## Ga2Sc3Y3N8 (R3m, No. 160)
PET-OMat-S (machine-learned potential) results
remark: without LO-TO splitting
highest-frequency Γ mode without LO–TO splitting: 609 cm^-1

## ordered Sr0.5Ca0.5As2 (C2/m, No. 12)
PET-MAD-S 1.6 (machine-learned potential) results
polycrystalline shear modulus in the Voigt-Reuss-Hill approximation: 20.80 GPa
aggregate Young's modulus Y (VRH): 55.03 GPa
Voigt-Reuss-Hill Poisson ratio ν_VRH: 0.323
longitudinal acoustic velocity (polycrystalline average): 4.090 km s⁻¹
polycrystalline transverse sound velocity: 2.091 km s⁻¹
ΘD (elastic): 239.0 K

## GaNi2W (P4/mmm, No. 123)
MS2 results
calculated band gap Eg: 0.00 eV

## C26H20N2O4S4 (C2/c, No. 15)
optB88-vdW results
remark: doubtful: it includes the strain energy of another functional's geometry
formation energy: -0.17 eV per atom